First-principles data

Sc8Co2Ru (C2/m) / r2SCAN+rVV10 / magnetic moment 0.00 μB/atom